Calculated properties

HSE06 on r2SCAN geometries gives an O atom (bonded to 2 Ga; to 2 Ga and 1 Zn without the defect; 3.78 Å from the defect) at interstitial H (charge -1; as a hydroxyl; nearest metals Ga at 2.4 Å, In at 2.8 Å, In at 2.8 Å, Ga at 2.9 Å and Zn at 2.9 Å) in a-InGaZnO4 at a low density of 5.53 g/cm³ (remark: such values missed their lab check; a learned potential made the glass; it may ionize in a larger cell; metals trap two of the electrons, and in HSE06 such forms are almost never as stable as charge +1; includes a lasting rearrangement of the glass) a ¹⁷O NMR quadrupolar coupling parameter C_Q of 5.91 MHz. transition-state theory on optB88-vdW//r2SCAN+rVV10 gives the reaction Ru(C6H6)(chd) → Ru(C6H6)* + chd (Ru(C6H6)(chd) = (benzene)(1,3-cyclohexadiene)ruthenium) at a full inhibitor layer of (dimethylamino)trimethylsilane (bound by SiMe3(NMe2) + H* → SiC3H9* + C2H7N; 2.8 per nm²), less one molecule per cell, on amorphous SiO2 surface with an OH density of 4.1 nm⁻² (1.45 nm² cell, gas at 10 Pa) (remark: not checked against measurements; no saddle was found; one patch of a glass that a learned potential made; the products lie above the transition state; the slab has a lower form; with estimated vibrations) a log10(r_net / s⁻¹) per site at 150 °C, competing reactions neglected of -28.7, a log10(r_net / s⁻¹) per site at 250 °C, competing reactions neglected of -22.4 and a log10(r_net / s⁻¹) per site at 350 °C, competing reactions neglected of -18.2. RPBE//rev-vdW-DF2 gives the reaction Ru(acac)2(CO)2* + O* → Ru(CH3C(O)CHC(CH2)O)(acac)(CO)2* + OH* on Ru(10-15) (acac: acetylacetonate) (remark: this method puts whole depositions too far uphill) a reaction energy relative to isolated adsorbed species, without coadsorbate interactions of -1.08 eV. r2SCAN+rVV10 predicts that a free-standing (101) slab of polar orthorhombic (Pca21) HfO2 with 8 cation layers (polar axis c, at +1.5% biaxial strain, bare) (remark: this method missed its lab check; it may have no barrier to the lower form; only metastable) has a Δd_7,8/d_bulk (cation layers counted from the positive-polarization face) of -14.2 %.